Calculated properties

Within r²SCAN, a P dopant on a S site in Ag2Al2SSe3 (C2) (1 in 4) is found to have a net spin moment of the cell of 0.997 μB and a largest spin moment on one atom of 0.241 μB.

Neutral antisite Au on the Ge sublattice in AuGeLa2 (P21/m) (32-atom cell) was studied in GGA-PBEsol, where its density of states within about 0.4 eV of the Fermi level equals 0.975 states/eV per atom.